| Formula | Space group | Theory | Electric field gradient V_zz at Tl [×10²¹ V/m²] | Tl quadrupolar asymmetry parameter η_Q |
|---|---|---|---|---|
| AuTl2 | No. 140 | DFT-r2SCAN | -6.85 | 0.22 |